* Na2ZnSnO4 in Pc, #7: r2SCAN+rVV10 enthalpy of formation -1.76 eV/atom
* Ag3ZnIn in P-1, #2: r2SCAN enthalpy of formation -0.02 eV/atom
* Th2Se5 in Pbcn, #60: r2SCANh enthalpy of formation -1.83 eV/atom
* Hg2Cd2ZnSe5 in I-4m2, #119: HSEsol enthalpy of formation -0.58 eV/atom
* Ba4SbAsO in I4mm, #107: r2SCAN+rVV10 enthalpy of formation -1.81 eV/atom
* RhZn4 in I4/m, #87: r2SCAN enthalpy of formation -0.29 eV/atom
* cadmium diarsenide in I4_122, #98: optB86b-vdW enthalpy of formation -0.05 eV/atom; vs experiment: formation enthalpy = -17.5 kJ/mol (tetragonal, 298 K)
* Rh2TeO6 in Pnnm, #58: r2SCAN+U enthalpy of formation -1.09 eV/atom
* BaMnTeO6 in P-31c, #163: r2SCAN enthalpy of formation -2.03 eV/atom
* Na3Pd4Ge4 in I-43m, #217: r2SCAN enthalpy of formation -0.41 eV/atom
* NaSnN in P6_3mc, #186: r2SCAN+rVV10 enthalpy of formation -0.23 eV/atom
* Mg2ZrN2 in P-3m1, #164: rev-vdW-DF2 enthalpy of formation -1.17 eV/atom
* BeGeP2 in I-42d: HSE06+D3 enthalpy of formation -0.34 eV/atom
* CdIn4As4Se in R3m, #160: HSE06+D3 enthalpy of formation -0.36 eV/atom
* Bi8S3 in R-3m, #166: rev-vdW-DF2 enthalpy of formation -0.16 eV/atom
* A-site-ordered perovskite BaLaCo2O6 in P4/mmm, #123: r2SCAN enthalpy of formation -2.22 eV/atom
* ZnMnF6 in R-3, #148: r2SCAN+U enthalpy of formation -2.58 eV/atom
* Cu5SnO4(BO3)2 in P2_1/c, #14: r2SCAN+U enthalpy of formation -1.51 eV/atom
* CaZrMn4Si4 in P4/mmm, #123: r2SCAN enthalpy of formation -0.51 eV/atom
* Li2WS4 in I-42m, #121: vdW-DF-cx enthalpy of formation -0.83 eV/atom
* AgAsSe2 in R-3m, #166: rev-vdW-DF2 enthalpy of formation -0.08 eV/atom; vs experiment: AgAsSe2 (phase not stated): formation enthalpy = -54.4 kJ/mol (298 K, EMF)
* MgAg5 in P-62m, #189: r2SCAN enthalpy of formation -0.08 eV/atom
* LiSrIn4 in Cmcm, #63: r2SCAN enthalpy of formation -0.40 eV/atom
* Ba2CrNbO6 in P6_3/mmc, #194: r2SCAN enthalpy of formation -3.06 eV/atom